Calculated properties

PBE predicts that a neutral N vacancy (site 4 of 8) in monoclinic ordered Si0.5Ge2.5N4 (Pm, monoclinic) (cell size N_atoms = 28) has a mean outward shift of the defect site's first shell of neighbours of -0.102 Å and a largest shift of a host atom of 0.124 Å.

PBE gives a neutral Zn antisite on the Mg site in orthorhombic ordered Mg0.5Zn0.5O (Pmn21, orthorhombic) (cell size N_atoms = 32) a mean outward shift of the defect site's first shell of neighbours of 0.016 Å and a largest shift of a host atom of 0.030 Å.

PBE+D3(BJ) predicts that a neutral Te-on-S antisite in Mo2SSeTe2 (P3m1) (24-atom cell) has a mean outward shift of the defect site's first shell of neighbours of 0.091 Å and a largest shift of a host atom of 0.092 Å.

PBE predicts that a neutral Si antisite on the Sn site in trigonal SnSi2Ge3 (P3m1, trigonal) (cell size N_atoms = 24) has a mean outward shift of the defect site's first shell of neighbours of -0.162 Å and a largest shift of a host atom of 0.190 Å.

PBE gives a neutral Ti vacancy in Ruddlesden–Popper Ti2Sr3O7 (I4/mmm, tetragonal) (cell size N_atoms = 24) a mean outward shift of the defect site's first shell of neighbours of 0.098 Å and a largest shift of a host atom of 0.216 Å.

PBE gives a neutral Au vacancy (site 1 of 2) in orthorhombic Sn2Ag3Au3 (Amm2, orthorhombic) (cell size N_atoms = 32) a mean outward shift of the defect site's first shell of neighbours of -0.057 Å and a largest shift of a host atom of 0.084 Å.

r2SCAN predicts that a neutral As antisite on the Al site in rock-salt AlAs (cell size N_atoms = 54) has a mean outward shift of the defect site's first shell of neighbours of 0.033 Å and a largest shift of a host atom of 0.033 Å.

PBE predicts that a neutral Cd antisite on the Te site (site 1 of 2) in rhombohedral CdBe3S2Te2 (R3m, rhombohedral) (cell size N_atoms = 32) has a mean outward shift of the defect site's first shell of neighbours of 0.151 Å and a largest shift of a host atom of 0.178 Å.

PBEsol gives a neutral Ge vacancy in tetragonal ZnGeP2 (P-4m2, tetragonal) (cell size N_atoms = 32) a mean outward shift of the defect site's first shell of neighbours of -0.257 Å and a largest shift of a host atom of 0.279 Å.

PBEsol gives a neutral O vacancy in rhombohedral Fe2O3 (R-3c, rhombohedral) (cell size N_atoms = 40) a mean outward shift of the defect site's first shell of neighbours of -0.082 Å and a largest shift of a host atom of 0.113 Å.

r2SCAN+D3(BJ) gives a neutral Se vacancy (next to 1 Hf and 2 Ti) in monoclinic TiHf2Se6 (C2/m, monoclinic) (cell size N_atoms = 27) a mean outward shift of the defect site's first shell of neighbours of 0.356 Å and a largest shift of a host atom of 0.394 Å.

PBE gives a neutral Mg-on-Ti antisite in Mg2TiGeO6 (R3) (40-atom cell) a mean outward shift of the defect site's first shell of neighbours of 0.086 Å and a largest shift of a host atom of 0.116 Å.

PBEsol gives a neutral As vacancy in Al2PAs (R3m) (under +1.2% of biaxial strain in the (0001) plane ({111} on the underlying cubic axes), 52-atom cell) a mean outward shift of the defect site's first shell of neighbours of -0.272 Å and a largest shift of a host atom of 0.356 Å.

r2SCAN predicts that a neutral Y vacancy in rhombohedral AlYO3 (R32, rhombohedral) (cell size N_atoms = 40) has a mean outward shift of the defect site's first shell of neighbours of 0.189 Å and a largest shift of a host atom of 0.754 Å.

PBE predicts that a neutral As vacancy in orthorhombic CuK2As (Cmcm, orthorhombic) (cell size N_atoms = 32) has a mean outward shift of the defect site's first shell of neighbours of -0.046 Å and a largest shift of a host atom of 0.322 Å.

r2SCAN predicts that a neutral Zr vacancy in Zr2TaC (P63/mmc) (32-atom cell) has a mean outward shift of the defect site's first shell of neighbours of 0.124 Å and a largest shift of a host atom of 0.180 Å.